When the ionizing electron–molecule collision e + Si(NH2) → NH2 + Si⁺ + 2e in the gas phase is calculated with r2SCAN-D4//ωB97X-D3(BJ) (remark: not checked against measurements), the 0 K thermochemical limit for the reaction is 12.59 eV. When the gas-phase dissociative ionization e⁻ + Mo(SiMe3)F5 → MoF5 + SiMe3⁺ + 2 e⁻ is calculated with ωB97M-V//ωB97X-D3(BJ) (remark: not checked against measurements; the neutral has a lower form), the 0 K thermochemical limit for the reaction is 7.62 eV. When the gas-phase dissociative electron attachment e⁻ + BMe3(PH3) → BMe2(PH3)⁻ + CH3 is calculated with PBE0-D3(BJ)//ωB97X-D3(BJ) (remark: not checked against measurements), the 0 K thermochemical limit for the reaction is 3.09 eV. When the gas-phase dissociative ionization e⁻ + PH2(SMe) → PH2⁺ + SMe + 2 e⁻ is calculated with r2SCAN-D4//ωB97X-D3(BJ) (remark: not checked against measurements), the 0 K thermochemical limit for the reaction is 12.74 eV. We ran CCSD(T)//ωB97X-D3(BJ) on electron ionization of gaseous AsH2(NCO) with neutral loss of AsH2 to leave NCO⁺ and 2 free electrons (remark: not checked against measurements) and found that its 0 K thermochemical limit for the reaction is 14.85 eV. We ran CCSD(T)//ωB97X-D3(BJ) on the dissociative attachment process e + GaCl2I → Cl + GaClI⁻ in the gas phase (remark: not checked against measurements) and found that its 0 K thermochemical limit for the reaction is 0.92 eV. We ran B2GP-PLYP-D3(BJ)//ωB97X-D3(BJ) on gas-phase negative ion formation via e⁻ + GaFBr → GaBr + F⁻ (remark: not checked against measurements) and found that its 0 K thermochemical limit for the reaction is -0.21 eV. We ran r2SCAN-D4//ωB97X-D3(BJ) on dissociative electron ionisation of an isolated CH2=CF molecule into H⁺, neutral C2HF and 2 outgoing electrons (parent molecule: 1-fluorovinyl radical) (remark: not checked against measurements) and found that its 0 K thermochemical limit for the reaction is 16.07 eV. We ran r2SCAN-D4//ωB97X-D3(BJ) on dissociative electron ionisation of an isolated GeF2(OH)2 molecule giving neutral GeF(OH)2, F⁺ and 2 outgoing electrons (remark: not checked against measurements) and found that its 0 K thermochemical limit for the reaction is 22.80 eV. When the gas-phase electron–BBrI collision process yielding the BI⁺ fragment ion, a neutral Br atom and 2 free electrons is calculated with r2SCAN-D4//ωB97X-D3(BJ) (remark: not checked against measurements), the 0 K thermochemical limit for the reaction is 12.27 eV. We ran r2SCAN-D4//ωB97X-D3(BJ) on the gas-phase dissociative electron attachment e⁻ + CF3OCF=CF2 → CF3O + C2F3⁻ (parent molecule: perfluoro(methyl vinyl ether)) (remark: not checked against measurements) and found that its 0 K thermochemical limit for the reaction is 2.37 eV. We ran r2SCAN-D4//ωB97X-D3(BJ) on the gas-phase dissociative electron attachment e⁻ + PH2(OtBu) → PH(OtBu) + H⁻ (remark: not checked against measurements) and found that its 0 K thermochemical limit for the reaction is 2.40 eV. When the gas-phase electron–ScHCl2 collision process yielding the ScHCl⁺ fragment ion, a neutral Cl atom and 2 free electrons is calculated with r2SCAN-D4//ωB97X-D3(BJ) (remark: not checked against measurements), the 0 K thermochemical limit for the reaction is 12.12 eV. We ran ωB97M-V//ωB97X-D3(BJ) on the gas-phase dissociative ionization e⁻ + XeF3 → XeF2⁺ + F + 2 e⁻ (remark: not checked against measurements) and found that its 0 K thermochemical limit for the reaction is 12.48 eV. We ran B2GP-PLYP-D3(BJ)//ωB97X-D3(BJ) on the gas-phase dissociative ionization e⁻ + MoH(CO)4 → MoH(CO)3⁺ + CO + 2 e⁻ (remark: not checked against measurements) and found that its 0 K thermochemical limit for the reaction is 8.87 eV. We ran ωB97M-V//ωB97X-D3(BJ) on the gas-phase dissociative ionization e⁻ + LaCl3(SMe2) → LaCl3 + Me2S⁺ + 2 e⁻ (remark: not checked against measurements) and found that its 0 K thermochemical limit for the reaction is 9.64 eV. When the gas-phase dissociative ionization e⁻ + InCl2(OH2) → InCl(OH2)⁺ + Cl + 2 e⁻ is calculated with r2SCAN-D4//ωB97X-D3(BJ) (remark: not checked against measurements), the 0 K thermochemical limit for the reaction is 10.77 eV. We ran r2SCAN-D4//ωB97X-D3(BJ) on the gas-phase ion-pair formation e⁻ + SiCl2(NEtMe) → SiCl2⁻ + NEtMe⁺ (rearranged) + e⁻ (remark: not checked against measurements) and found that its 0 K thermochemical limit for the reaction is 6.33 eV. When the gas-phase dissociative ionization e⁻ + TaO(OMe) → TaO + OCH3⁺ (rearranged) + 2 e⁻ is calculated with ωB97M-V//ωB97X-D3(BJ) (remark: not checked against measurements; spin-contaminated), the 0 K thermochemical limit for the reaction is 11.72 eV. We ran PBE0-D3(BJ)//ωB97X-D3(BJ) on the gas-phase dissociative electron attachment e⁻ + SiHFClBr → SiHFCl + Br⁻ (remark: not checked against measurements) and found that its 0 K thermochemical limit for the reaction is 0.76 eV. We ran ωB97M-V//ωB97X-D3(BJ) on the gas-phase dissociative electron attachment e⁻ + InH(OtBu) → In(OtBu) + H⁻ (remark: not checked against measurements) and found that its 0 K thermochemical limit for the reaction is 0.16 eV. When the gas-phase dissociative electron attachment e⁻ + SbMe2 → SbMe + CH3⁻ is calculated with ωB97M-V//ωB97X-D3(BJ) (remark: not checked against measurements), the 0 K thermochemical limit for the reaction is 2.24 eV. When the gas-phase dissociative ionization e⁻ + Hacnac → acnac⁺ (rearranged) + H + 2 e⁻ (parent molecule: 4-methylamino-3-penten-2-one, acnac: the neutral radical of the 4-methylamino-3-penten-2-onato ligand) is calculated with ωB97M-V//ωB97X-D3(BJ), the 0 K thermochemical limit for the reaction is 10.07 eV. When the gas-phase dissociative electron attachment e⁻ + GeMe3(NEt2) → GeMe3⁻ + NEt2 is calculated with PBE0-D3(BJ)//ωB97X-D3(BJ) (remark: not checked against measurements), the 0 K thermochemical limit for the reaction is 1.92 eV.